DFT results

| crystal | space group | method | net spin moment [μB/atom] |
|---|---|---|---|
| IrCo2 | I4/mcm | PBE | 1.2 |